{"compound": "Cl_O in amorphous In-Ga oxide (In:Ga = 2:1)", "system": "charge +1, as a chloride ion, with Cl bonded to In at 2.46 Å, In at 2.57 Å, Ga at 2.68 Å", "method": "r²SCAN", "remark": "a learned potential made the glass", "highest harmonic wavenumber of the defect with the host atoms frozen [cm^-1]": 302, "Bader effective charge of that Cl [e]": -0.66}
{"compound": "F on O's site in amorphous In-Ga-Zn oxide (In:Ga:Zn = 1:1:2)", "system": "charge -1, as a fluoride ion, with two electrons trapped near it, with F bonded to Zn at 2.09 Å, Zn at 2.09 Å, In at 2.38 Å", "method": "r²SCAN", "remark": "a learned potential made the glass; in a larger cell the conduction band may take its electrons", "highest harmonic wavenumber of the defect with the host atoms frozen [cm^-1]": 324, "Bader effective charge of that F [e]": -0.82}
{"compound": "nitrogen-on-oxygen substitutional defect in InGaZnO4 (amorphous, low density, 5.53 g/cm³)", "system": "charge -1, as a nitride ion, with N bonded to Ga at 2.01 Å, In at 2.16 Å, In at 2.25 Å, In at 2.37 Å, In at 2.39 Å", "method": "r²SCAN", "remark": "a learned potential made the glass", "highest harmonic wavenumber of the defect with the host atoms frozen [cm^-1]": 550, "Bader effective charge of that N [e]": -1.60}
{"compound": "O-site F dopant in amorphous InGaZnO (In/Ga/Zn = 1/4/1)", "system": "charge +1, as a fluoride ion, with F bonded to Ga at 1.88 Å, Zn at 2.02 Å", "method": "r²SCAN", "remark": "a learned potential made the glass", "highest harmonic wavenumber of the defect with the host atoms frozen [cm^-1]": 436, "Bader effective charge of that F [e]": -0.78}
{"compound": "N on O's site in amorphous In-Ga-Zn oxide (In:Ga:Zn = 1:3:2)", "system": "charge -1, as a nitride ion, with N bonded to Ga at 1.85 Å, In at 2.04 Å, Zn at 2.07 Å, In at 2.09 Å", "method": "r²SCAN", "remark": "a learned potential made the glass", "highest harmonic wavenumber of the defect with the host atoms frozen [cm^-1]": 775, "Bader effective charge of that N [e]": -1.56}
{"compound": "N_O in amorphous In-Ga oxide (In:Ga = 1:1)", "system": "charge -1, as a nitride ion, with N bonded to Ga at 1.90 Å, Ga at 1.93 Å, Ga at 2.00 Å", "method": "r²SCAN", "remark": "a learned potential made the glass", "highest harmonic wavenumber of the defect with the host atoms frozen [cm^-1]": 667, "Bader effective charge of that N [e]": -1.60}
{"compound": "F_O defect in amorphous In2O3", "system": "charge +1, as a fluoride ion, with F bonded to In at 2.19 Å, In at 2.26 Å, In at 2.44 Å", "method": "r²SCAN", "remark": "a learned potential made the glass", "highest harmonic wavenumber of the defect with the host atoms frozen [cm^-1]": 372, "Bader effective charge of that F [e]": -0.81}
{"compound": "Cl interstitial in amorphous Ga-Zn-O (Ga:Zn = 1:5)", "system": "charge -1, as a chloride ion, with Cl bonded to Zn at 2.36 Å, Zn at 2.60 Å, Zn at 2.82 Å", "method": "r²SCAN", "remark": "a learned potential made the glass", "highest harmonic wavenumber of the defect with the host atoms frozen [cm^-1]": 232, "Bader effective charge of that Cl [e]": -0.69}
{"compound": "O-site F dopant in amorphous InGaZnO (In/Ga/Zn = 3/1/1)", "system": "charge +1, as a fluoride ion, with F bonded to Zn at 1.95 Å, In at 2.16 Å, In at 2.26 Å", "method": "r²SCAN", "remark": "a learned potential made the glass", "highest harmonic wavenumber of the defect with the host atoms frozen [cm^-1]": 463, "Bader effective charge of that F [e]": -0.80}
{"compound": "N_O in amorphous Ga-Zn oxide (Ga:Zn = 1:1)", "system": "charge -1, as a nitride ion, with N bonded to Ga at 1.83 Å, Zn at 1.91 Å, Zn at 2.01 Å, Zn at 2.02 Å", "method": "r²SCAN", "remark": "a learned potential made the glass", "highest harmonic wavenumber of the defect with the host atoms frozen [cm^-1]": 729, "Bader effective charge of that N [e]": -1.61}
{"compound": "Cl interstitial in amorphous In-Ga-Zn-O (In:Ga:Zn = 4:1:1)", "system": "charge -1, as a chloride ion, with Cl bonded to Zn at 2.47 Å, In at 2.49 Å, In at 2.75 Å, In at 2.96 Å", "method": "r²SCAN", "remark": "a learned potential made the glass", "highest harmonic wavenumber of the defect with the host atoms frozen [cm^-1]": 288, "Bader effective charge of that Cl [e]": -0.67}
{"compound": "F_O in amorphous In-Zn oxide (In:Zn = 5:1)", "system": "charge +1, as a fluoride ion, with F bonded to In at 2.22 Å, In at 2.29 Å, In at 2.34 Å", "method": "r²SCAN", "remark": "a learned potential made the glass", "highest harmonic wavenumber of the defect with the host atoms frozen [cm^-1]": 342, "Bader effective charge of that F [e]": -0.81}
{"compound": "O-site F dopant in amorphous InGaZnO (In/Ga/Zn = 1/2/1)", "system": "charge -1, as a fluoride ion, with two electrons trapped near it, with F bonded to Zn at 2.06 Å, Zn at 2.18 Å, In at 2.37 Å", "method": "r²SCAN", "remark": "a learned potential made the glass; the ion has left its site, so it's more like an interstitial near a neutral vacancy", "highest harmonic wavenumber of the defect with the host atoms frozen [cm^-1]": 318, "Bader effective charge of that F [e]": -0.81}
{"compound": "N_O in amorphous In-Zn oxide (In:Zn = 1:2)", "system": "charge -1, as a nitride ion, with N bonded to Zn at 1.90 Å, Zn at 2.00 Å, Zn at 2.00 Å, Zn at 2.03 Å, Zn at 2.05 Å", "method": "r²SCAN", "remark": "a learned potential made the glass", "highest harmonic wavenumber of the defect with the host atoms frozen [cm^-1]": 624, "Bader effective charge of that N [e]": -1.53}
{"compound": "O interstitial in amorphous In-Ga-O (In:Ga = 3:1)", "system": "charge -2, as an oxide ion, with O bonded to Ga at 1.97 Å, Ga at 2.00 Å, In at 2.16 Å, In at 2.47 Å", "method": "r²SCAN", "remark": "a learned potential made the glass", "highest harmonic wavenumber of the defect with the host atoms frozen [cm^-1]": 534, "Bader effective charge of that O [e]": -1.34}
{"compound": "F on O's site in amorphous In-Ga-Zn oxide (In:Ga:Zn = 5:1:6)", "system": "charge -1, as a fluoride ion, with two electrons trapped near it, with F bonded to Zn at 2.07 Å, Zn at 2.21 Å, In at 2.27 Å", "method": "r²SCAN", "remark": "a learned potential made the glass; in a larger cell the conduction band may take its electrons", "highest harmonic wavenumber of the defect with the host atoms frozen [cm^-1]": 361, "Bader effective charge of that F [e]": -0.82}
{"compound": "O interstitial in amorphous Ga-Zn-O (Ga:Zn = 5:1)", "system": "charge -2, as an oxide ion, with O bonded to Ga at 1.97 Å, Ga at 1.98 Å, Zn at 1.99 Å, Zn at 2.06 Å", "method": "r²SCAN", "remark": "a learned potential made the glass", "highest harmonic wavenumber of the defect with the host atoms frozen [cm^-1]": 544, "Bader effective charge of that O [e]": -1.33}
{"compound": "F_O in amorphous In-Ga oxide (In:Ga = 1:5)", "system": "charge -1, as a fluoride ion, with two electrons trapped near it, with F bonded to Ga at 1.85 Å, In at 2.23 Å", "method": "r²SCAN", "remark": "a learned potential made the glass; the ion has left its site, so it's more like an interstitial near a neutral vacancy", "highest harmonic wavenumber of the defect with the host atoms frozen [cm^-1]": 486, "Bader effective charge of that F [e]": -0.78}
{"compound": "interstitial F in amorphous In-Ga-Zn oxide (In:Ga:Zn = 2:1:3)", "system": "charge -1, as a fluoride ion, with F bonded to Zn at 1.95 Å, Zn at 1.96 Å, In at 2.60 Å", "method": "r²SCAN", "remark": "a learned potential made the glass", "highest harmonic wavenumber of the defect with the host atoms frozen [cm^-1]": 453, "Bader effective charge of that F [e]": -0.80}
{"compound": "Cl on O's site in amorphous In-Zn oxide (In:Zn = 1:3)", "system": "charge -1, as a chloride ion, with two electrons trapped near it, with Cl bonded to Zn at 2.21 Å, Zn at 2.39 Å, In at 2.52 Å, Zn at 2.55 Å", "method": "r²SCAN", "remark": "a learned potential made the glass; in a larger cell the conduction band may take its electrons", "highest harmonic wavenumber of the defect with the host atoms frozen [cm^-1]": 310, "Bader effective charge of that Cl [e]": -0.65}
{"compound": "Cl_O in amorphous In-Zn oxide (In:Zn = 1:1)", "system": "charge -1, as a chloride ion, with two electrons trapped near it, with Cl bonded to In at 2.49 Å, In at 2.72 Å, In at 2.74 Å, In at 2.95 Å", "method": "r²SCAN", "remark": "a learned potential made the glass; in a larger cell the conduction band may take its electrons", "highest harmonic wavenumber of the defect with the host atoms frozen [cm^-1]": 250, "Bader effective charge of that Cl [e]": -0.65}
{"compound": "Cl_O in amorphous In-Ga oxide (In:Ga = 1:2)", "system": "charge +1, as a chloride ion, with Cl bonded to Ga at 2.20 Å, In at 2.81 Å", "method": "r²SCAN", "remark": "a learned potential made the glass", "highest harmonic wavenumber of the defect with the host atoms frozen [cm^-1]": 320, "Bader effective charge of that Cl [e]": -0.62}
{"compound": "O-site F dopant in amorphous InGaZnO (In/Ga/Zn = 1/1/4)", "system": "charge +1, as a fluoride ion, with F bonded to Zn at 1.98 Å, In at 2.19 Å", "method": "r²SCAN", "remark": "a learned potential made the glass", "highest harmonic wavenumber of the defect with the host atoms frozen [cm^-1]": 394, "Bader effective charge of that F [e]": -0.80}
{"compound": "F interstitial in amorphous In-Ga-Zn-O (In:Ga:Zn = 2:1:1)", "system": "charge -1, as a fluoride ion, with F bonded to In at 2.11 Å, In at 2.30 Å", "method": "r²SCAN", "remark": "a learned potential made the glass", "highest harmonic wavenumber of the defect with the host atoms frozen [cm^-1]": 379, "Bader effective charge of that F [e]": -0.80}
{"compound": "absorbed moisture (a single H2O, molecular or as two -OH groups) in amorphous indium-gallium-zinc oxide with a metal atom ratio of 2:3:1", "system": "charge 0, as two hydroxyls, with O bonded to Ga at 2.03 Å, In at 2.29 Å, In at 2.57 Å, and O bonded to Zn at 2.08 Å, In at 2.16 Å, Ga at 2.28 Å", "method": "r²SCAN", "remark": "a learned potential made the glass", "highest harmonic wavenumber of the defect with the host atoms frozen [cm^-1]": 3462, "average Bader charge of those O atoms [e]": -1.28}
{"compound": "one added water molecule (whole or as two hydroxyls) in amorphous Ga2O3", "system": "charge 0, as a whole molecule, with O bonded to Ga at 2.20 Å", "method": "r²SCAN", "remark": "a learned potential made the glass", "highest harmonic wavenumber of the defect with the host atoms frozen [cm^-1]": 3669, "Bader effective charge of that O [e]": -1.26}
{"compound": "F interstitial in amorphous In-Ga-Zn-O (In:Ga:Zn = 2:1:2)", "system": "charge -1, as a fluoride ion, with F bonded to Zn at 2.06 Å, Zn at 2.09 Å, In at 2.37 Å", "method": "r²SCAN", "remark": "a learned potential made the glass", "highest harmonic wavenumber of the defect with the host atoms frozen [cm^-1]": 357, "Bader effective charge of that F [e]": -0.80}